Simulation summary

[transition-state theory with Eckart tunneling on r2SCAN-D4//ωB97X-D3(BJ)] the gas-phase ligand exchange GeCl4 + BBr3 → GeBrCl3 + BBr2Cl (remark: not checked against measurements): log₁₀ of the second-order rate constant (cm³ molecule⁻¹ s⁻¹) in the infinite-pressure limit at 100 °C = -29.4, log₁₀ of the second-order rate constant (cm³ molecule⁻¹ s⁻¹) in the infinite-pressure limit at 200 °C = -26.3, log₁₀ of the second-order rate constant (cm³ molecule⁻¹ s⁻¹) in the infinite-pressure limit at 300 °C = -24.3, log₁₀ of the second-order rate constant (cm³ molecule⁻¹ s⁻¹) in the infinite-pressure limit at 400 °C = -22.9
[r2SCAN-D4//ωB97X-D3(BJ)] gas-phase ion-pair formation e⁻ + Zr(NHtBu)(OMe)3 → Zr(OMe)3⁻ + NHtBu⁺ (rearranged) + e⁻ (remark: not checked against measurements): 0 K thermochemical limit for the reaction = 8.64 eV
[r2SCAN meta-GGA] a-InGaZnO4 at a low density of 5.24 g/cm³, Ga atom (neighbours O at 1.83, 1.83 and 1.84 Å; nearest metal Zn at 2.89 Å; 1.68 Å from the defect) with the most spin in its sphere at an O vacancy with one H 2.5 Å away (charge 0; as H on metal; the missing O was bonded to 1 Ga and 2 Zn; the metals nearest to the vacant site are Ga at 1.7 Å, Zn at 1.8 Å, Zn at 2.2 Å, Ga at 3.5 Å and Zn at 3.6 Å) (remark: not checked against measurements; a learned potential made the glass; this method's Ga and In couplings were 30 to 70% too small in two measured radicals; the isotropic part lacks core polarization; this form is never the stable one in HSE06): ⁶⁹Ga isotropic hyperfine coupling constant = 1025 MHz, smallest-magnitude principal component of the ⁶⁹Ga HFC tensor = 967 MHz, intermediate-magnitude principal value of the ⁶⁹Ga hyperfine tensor = 968 MHz, ⁶⁹Ga hyperfine tensor eigenvalue of greatest magnitude = 1140 MHz
[DFT (PBEsol)] Mg at the Σ11 (113)[1-10] STGB in fcc Al, solute coverage 1.08 atoms/nm² (remark: the same calculation in r2SCAN missed its lab check): E_seg at the most stable site (reference: most stable site in bulk Al, negative = bound) = -0.12 eV
[r2SCAN+rVV10] ZrSSe/ZrS2 van der Waals bilayer sliding from AbC AcB to AbC BaC stacking, upper ZrSSe layer with S facing ZrS2, Se facing vacuum and Zr in between, registry given bottom first, anions in caps, strained to a shared lattice constant a (remark: not checked against measurements): interlayer binding energy per area in AbC BaC stacking = 15.96 meV/Å^2, sliding barrier out of AbC BaC stacking = 12.47 meV per unit cell, sliding energy barrier per unit area, starting from AbC BaC stacking = 1.049 meV/Å^2, sliding barrier out of AbC AcB stacking = 11.65 meV per unit cell, maximum interlayer shear stress for sliding out of AbC BaC stacking = 243 MPa
[DD-r2SCAN] low quartz (silicon(IV) oxide), S-Sn pair (SO–SnSi), energetically preferred configuration in each charge state (remark: not checked against measurements): algebraically smallest eigenvalue of P_ij, the elastic dipole tensor, in the 0 charge state (positive if the crystal expands) = 3.5 eV, second-largest principal component of the elastic dipole tensor for charge state 0 (positive if the defect expands the lattice) = 8.7 eV, highest principal component of the elastic dipole tensor, P_max (charge state 0, positive for expansion of the host) = 14.5 eV
[r2SCAN meta-GGA] an extra Ti atom in amorphous Ga2O3, charge +4, mean over cells (remark: not checked against measurements; a learned potential made the glass; a lower path may be missing): migration energy barrier to a distance of 10 Å, referenced to the lowest site = 5.12 eV
[DD-RSH-CAM] MgSe8Zn7 (F-43m, No. 216), substitutional Al impurity at the Zn site (AlZn), ordered alloy, 24g site, 4 Se neighbours at a mean 2.46 Å: shortest Al–Se separation, defect charge +1 = 2.38 angstrom, Al displacement from the ideal lattice site, charge state +1 = 0.01 angstrom
[r2SCAN+rVV10//rev-vdW-DF2] solid V(C11H16N)2 (C11H16N has SMILES CN1CCC(c2ccc[cH-]2)CC1), molecular crystal, space group P-1, 2 formula units per primitive cell (remark: the same calculation in rev-vdW-DF2 missed its lab check on differences between like compounds): static sublimation energy without vibrational contributions = 164.5 kJ/mol, ΔH_sub(298 K) estimated as ΔE_static − 2RT = 159.5 kJ/mol
[r2SCAN meta-GGA] monoclinic (P21/c) HfO2 with Ba on 6.25% of the cation sites and W on 6.25% of the cation sites, stress-free, one quasi-random Hf28Ba2W2O64 cell: tr(ε^S)/3 (static, relative) = 22.8, smallest principal component of the clamped static dielectric tensor = 18.0, middle principal static relative permittivity at fixed strain = 22.6, ε_max^S (static, largest principal value) = 27.8
[optB88-vdW//rev-vdW-DF2] the reaction IrCl* → Ir* + Cl* on Al/Ir-terminated IrAl(110) precovered with 6.8 Al(CH3) per nm², 1.02 nm² cell (remark: the same calculation in rev-vdW-DF2 missed its lab check on clean surfaces' barriers; only an estimate, as no saddle converged): activation energy (E_a) relative to the adsorbed reactant state = 1.91 eV, change in transition-state energy from the clean surface, with both energies relative to the gas = -0.65 eV
[rev-vdW-DF2] decomposition of RhCl(CO)2* to Rh(CO)2* + Cl* over Al/Rh-terminated RhAl(110) in the presence of coadsorbed CH3CH(CH2)CH3 (3.0 nm⁻²), cell cross-section 1.01 nm^2 (remark: this method missed its lab check on clean surfaces' barriers): activation energy (E_a) relative to the adsorbed reactant state = 0.11 eV, E_TS − E(gas-phase reactant) = -3.06 eV
[PBEsol ΔSCF on r2SCAN+rVV10 geometries] partially F-terminated AlN(0001) (three F to every four top Al atoms), surface Al atom (bonded to 3 N; 2.0 Å below the adsorbate-free surface's top heavy atom) beside intact adsorbed acetylacetone (enol), coverage 1.00 × 10¹⁴ cm⁻² (remark: its lab check passed, but had no case like this; the slab has an unscreened polarization field; the slab's own field lowers the top's lines by roughly 0.55 eV against the substrate's; a bond of the surface opens): Al 2p3/2 BE shift from the substrate signal = 0.67 eV
[HSE06-D3(BJ)//r2SCAN+rVV10] β-Si3N4(0001) surface with 6.0 NH2/nm² and 6.0 NH/nm², reaction Ta-N-H* + Ti(NMe2)4 → Ta-N-Ti(NMe2)3* + HNMe2 (next cycle's ligand exchange; following N-H* + TaCl5 → N-TaCl4* + HCl and then N-TaCl4* + NH3 → N-TaCl3(NH2)* + HCl and then N-TaCl3(NH2)* + NH3 → N-TaCl2(NH2)2* + HCl and then N-TaCl2(NH2)2* + NH3 → N-TaCl(NH2)3* + HCl and then N-TaCl(NH2)3* + NH3 → N-Ta(NH2)4* + HCl; the grafted Ta is bonded to one NH of the surface), slab area 1.50 nm² per cell (remark: not checked against measurements): adsorption energy E_ads of the reactant (negative = exothermic) = -0.86 eV, ΔE from infinitely separated reactants to infinitely separated products for the best of the sites tested = -0.75 eV
[DFT (PBEsol)] Si diffusion along the coincidence interface of Rh(111) with β-Si3N4(0001), 25:3 surface unit cells, twist angle 30°, in-plane strain in Si3N4 of 2% and 2% (remark: the same calculation in r2SCAN missed its lab check; an idealized interface): ΔE_seg (reference: most stable solute site in bulk Rh, negative = segregation favored) = -0.86 eV
[r2SCAN meta-GGA] carborundum (P6_3mc, No. 186), Mg substituting for Si at the 90° Si-core basal Shockley partial, 4H polytype, Burgers vector 1/3⟨1-100⟩, line along ⟨11-20⟩, glide plane (0001), core structure: glide set, with the single-period reconstruction, one defect per 12.3 Å of line: nearest-neighbour distance of Mg in the bulk, charge state -2 = 2.08 angstrom, Löwdin charge of Mg in the bulk, charge state -2 = 1.58 e
[HISS] regular N atom (as a self-trapping site) near the interface of SiO2 on Si3N4, 6.2 Å into the amorphous Si3N4 from interface 2, at a site bonded to 3 Si, Fermi level at the VBM of amorphous Si3N4 (remark: one site in one model; not checked against measurements): formation energy relative to the as-built neutral site at charge 0 = 0.00 eV
[r2SCAN+rVV10//rev-vdW-DF2] Si3H8 adsorbed on Si-terminated tetragonal MoSi2(112) precovered with 1.8 C6H6 per nm², cell cross-section 1.65 nm^2 (remark: the same calculation in rev-vdW-DF2 missed its lab check on clean surfaces; the clean surface's cell may differ in width): shift in adsorption energy vs. the clean surface (positive if weaker) = -0.10 eV
[r2SCAN meta-GGA] a-In–Ga–Zn–O with cation ratio In:Ga:Zn = 1:4:1, O atom (neighbours Ga at 1.78 Å (which has 3 O), Ga at 1.85 Å (4 O); H at 2.20 Å; 2.04 Å from the defect) at an O vacancy with one H 3.7 Å away (charge 0; as H on metal; the missing O was bonded to 3 Ga; the metals nearest to the vacant site are Ga at 1.5 Å, Zn at 2.1 Å, Ga at 2.6 Å, Ga at 3.1 Å and In at 4.0 Å) (remark: not checked against measurements; a learned potential made the glass; this form is never the stable one in HSE06): isotropic ¹⁷O hyperfine constant a_iso = -26.6 MHz, ¹⁷O hyperfine principal value (smallest in magnitude) = -8.0 MHz, principal ¹⁷O hyperfine coupling constant of intermediate magnitude = -8.9 MHz, principal ¹⁷O HFCC (largest in magnitude) = -62.9 MHz
[r2SCAN ΔSCF] amorphous Ga-Zn-O with Ga:Zn = 1:5, O atom (neighbours Ga at 1.89 Å (which has 4 O), Zn at 1.97 Å (3 O), Zn at 2.06 Å (4 O), Zn at 2.28 Å (5 O); 2.22 Å from the defect) at an O vacancy (charge +2; the missing O was bonded to 4 Zn; nearest metals Zn at 2.1 Å, Zn at 2.4 Å, Zn at 2.6 Å, Zn at 3.0 Å and Ga at 3.2 Å) (remark: not checked against measurements; a learned potential made the glass; includes a lasting rearrangement of the glass; without the cell's charged background, about 0.2 eV higher per unit of positive charge): oxygen 1s core-level binding energy minus its mean value in the film without defects = 0.77 eV
[LAK on r2SCAN geometries] a-In–Ga–Zn–O with cation ratio In:Ga:Zn = 5:1:3, O atom (bonded to 2 In and 2 Zn; 3.47 Å from the defect) at an O vacancy holding one H (charge -1; as H on metal; the missing O was bonded to 2 In and 2 Zn; nearest metals Zn at 1.7 Å, Zn at 2.0 Å, In at 2.3 Å, In at 2.4 Å and Ga at 3.5 Å) (remark: such values missed their lab check; a learned potential made the glass; it may ionize in a larger cell; metals trap two of the electrons, and in HSE06 such forms are almost never as stable as charge +1): ¹⁷O quadrupolar coupling constant C_Q = 2.37 MHz
[DD-r2SCAN] bixbyite diindium trioxide, substitutional Te impurity at the O site (TeO), spin state with total moment 1 μB for defect charge +1 and 0 μB for defect charge 0 (remark: one charge is never the lowest (negative U); the host also self-traps holes; such values missed their lab check): spectral width of the emission at T = 0 K (h⁺ capture, initial q = 0) = 0.37 eV
[r2SCAN+rVV10] substrate-free 1L-WSi2N4 with one adsorbed Si atom (remark: not checked against measurements): binding energy of the free neutral atom to the sheet (positive if bound) = 0.80 eV
[HSE06 on r2SCAN+rVV10 geometries] sphalerite-structure Al0.67Sc0.33N:(Zn,Si) with 4.17 at.% Zn and 4.17 at.% Si relative to all cations, cell and ions relaxed to zero stress, single Al28Sc16Si2Zn2N48 SQS cell (remark: not checked against measurements): energy referenced to the wurtzite polymorph = 94.8 meV per formula unit
[DD-r2SCAN] monoclinic hafnium(IV) oxide (P2_1/c, No. 14), interstitial Rh (Rh_i), energetically preferred configuration in each charge state (remark: not checked against measurements): transition level ε(2+/1+) measured from the VBM = 2.74 eV, pressure coefficient of the energy separation from the VBM up to the (+2/+1) level = 11 meV/GPa, shift per unit pressure of the (+2/+1) trap depth measured from the conduction band edge, E_C − E_T = -3 meV/GPa
[LAK on r2SCAN geometries] a-In–Ga–Zn–O with cation ratio In:Ga:Zn = 3:2:1, O atom (bonded to 2 In, 1 Ga and 1 Zn; 3.26 Å from the defect) at an O vacancy with one H 6.8 Å away (charge +1; as H on metal; the missing O was bonded to 2 In, 1 Ga and 1 Zn; the metals nearest to the vacant site are Zn at 1.9 Å, In at 1.9 Å, Ga at 2.3 Å, In at 2.5 Å and In at 3.4 Å) (remark: such values missed their lab check; a learned potential made the glass; includes a lasting rearrangement of the glass): ¹⁷O quadrupolar coupling constant C_Q = 4.34 MHz
[HSE06 hybrid DFT] Pb on Ga's site in free-standing monolayer GaS (remark: such values missed their lab check): transition level ε(1+/0) measured from the VBM = 1.73 eV, transition level ε(1+/0) measured down from the CBM = 1.51 eV, ε(+1/0) vs. vacuum = -5.05 eV, transition level ε(0/1-) measured from the VBM = 2.25 eV, transition level ε(0/1-) measured down from the CBM = 0.99 eV, ε(0/-1) vs. vacuum = -4.53 eV
[ωB97M-V/SMD//B3LYP-D4] transition state in the aqueous cleavage of the Ge-Si bond of GeH(SiH3)(OH)-SiH3 (a cluster model of SiGe) by HF2⁻ with NH4⁺, 3 further explicit waters, etchant at 1 mol/L, its parts already together, direct path with no adduct; at this point: Ge-F forms, Ge-Si breaks and 2 H transfers: Ge-Si Wiberg bond order (bond to the leaving group) = 0.07, intrinsic atomic orbital partial charge on the central germanium atom = 1.02 e, q_IAO(leaving Si) = -0.11 e, WBI(Ge–F, forming) = 0.52
[r2SCAN meta-GGA] monoclinic gallium sesquioxide, Mg-vacancy pair (MgGa–VGa), at Ga sites with 4 O neighbors (average 1.84 Å) and 6 O neighbors (average 2.00 Å), spin moment 2 μB in the -2 charge state and 1 μB in the -3 charge state, with the -3 charge state in a metastable structure (remark: the pair isn't bound at some charges; the host also self-traps holes; its two charges lie on unlike sites; such values missed their lab check): spectral width of the emission at T = 0 K (h⁺ capture, initial q = -3) = 0.44 eV
[r2SCAN+rVV10] a-TiSi2O6, one CO2 molecule, at one cell's bottleneck, in a ring of 1 Ti, 7 Si and 8 O atoms, centred 1.98 Å from the nearest atom of the undisturbed glass, closest contact C to O 2.42 Å, at the transition state (remark: a learned potential made the glass; for the intact gas, which may also react with the glass): total Bader charge of the molecule = -0.06 e, max. bond length (molecule) = 1.169 angstrom, maximum atomic displacement of the glass = 0.78 angstrom, energy cost of deforming the glass = 0.51 eV
[HSE06 on r2SCAN geometries] amorphous In-Ga oxide (In:Ga = 1:1), Ga atom (bonded to 4 O; 3.85 Å from the defect) at an O vacancy holding one H (charge +1; as H on metal; the missing O was bonded to 3 In and 1 Ga; nearest metals Ga at 1.9 Å, In at 2.3 Å, In at 2.6 Å, In at 2.7 Å and Ga at 3.6 Å) (remark: such values missed their lab check; a learned potential made the glass): ⁷¹Ga QCC (C_Q) = 11.8 MHz
[r2SCAN ΔSCF on r2SCAN+rVV10 geometries] hydroxyl-terminated hexagonal La2O3(0001) with a surface OH density of 10.0 nm⁻², Al atom (in CH3Al; bonded to C, and to 3 O of the surface) of the adsorbed product of the step O-H* + O-AlMe2* → (O)2AlMe* + CH4 (earlier: AlMe3 monomer binds at O-H and loses Me as CH4), coverage 0.83 × 10¹⁴ cm⁻² (remark: its lab check passed, but had no case like this; one of several forms of this termination; the surface is metastable, as it has a lower form; its calibration, in a metal, may not carry over; the product may have lower forms; a little less sure, as it converged slowly): Al 2p3/2 binding energy (referenced to the vacuum level of the adsorbate-free surface, calibrated to one measured line) = 76.25 eV